the aqueous reaction S(O)2(OH)(OOH) + Ge(OH)(SiH3)3 → H2SO4 + Ge(OH)(SiH3)2(OSiH3), undissociated molecules at 1 mol/L in pure water, no explicit solvent | ωB97M-V/C-PCM//B3LYP-D4 (remark: checked against only a few measurements) | Gibbs energy of reaction at 25 °C: -462.1 kJ/mol
H3PO4 + AlCl2(AsH2)(H2O) = P(O)(OH)2(OAlCl2(H2O)) + AsH3 (aqueous, forward reaction), undissociated solutes at 1 mol L⁻¹ in pure water, no explicit solvent molecules | r2SCAN-D4/SMD//B3LYP-D4 (remark: checked against only a few measurements) | Gibbs energy of reaction at 25 °C: -114.4 kJ/mol